Q: What does DFT (r2SCAN) give for Rb3CO3F (R-3c)?
A: The bulk modulus B is 29 GPa.